trigonal In₂Al₄P₃Sb₃ in P3m1, no. 156 (-2% equibiaxial strain in (11-20)) was studied in MACE-MPA-0 (machine-learned potential) (remark: without LO-TO splitting), where its top zone-centre optical mode equals 424 cm^-1.